Calculated properties

## ferroelectric orthorhombic HfO₂, complex of a Si-for-Hf substitution and a Zr-for-Hf substitution, charge -1, spin 1/2, about C1 symmetry, nucleus: Hf with 7 O at 2.11 to 2.25 Å, 3.28 Å from the atom with the most spin
r²SCAN on HSE06 geometries results
remark: the electron may be partly the host's own
∫(ρ↑ − ρ↓) dV over the atom's Voronoi cell: 0.008 electrons